## trinickel diselenide (01-12) (R32)/zirconium trisulfide (001) (P21/m)
r2SCAN+rVV10 with HSE06 band edges results
remark: this method failed a lab check: a barrier's change between two metals on one substrate
electron Schottky barrier: 0.28 eV
hole Schottky barrier: 1.69 eV

## tantalum diboride (0001) (P6/mmm)/neodymium oxyselenide (0001) (P-3m1)
r2SCAN+rVV10 with HSE06 band edges results
remark: this method failed a lab check: a barrier's change between two metals on one substrate; 4f levels left out
electron Schottky barrier: 1.07 eV
hole Schottky barrier: 1.91 eV

## ML MoSSe (Se side down)/thallium(10-10) interface
r2SCAN+rVV10 with HSE06 band edges results
remark: this method failed a lab check: a barrier's change between two contacts, against spectra
electron Schottky barrier: 0.484 eV
hole Schottky barrier: 1.463 eV

## molybdenum disilicide on a silicon(110) substrate, with W segregation
r2SCAN with HSE06 band edges results
remark: this method failed its lab check
electron Schottky barrier: 0.56 eV
hole Schottky barrier: 0.56 eV